Calculations on ordered Hg₀.₅Cd₀.₅P₂N₄ (space group C2, monoclinic) with r²SCAN yield a cell volume per atom of 11.3 Å^3/atom.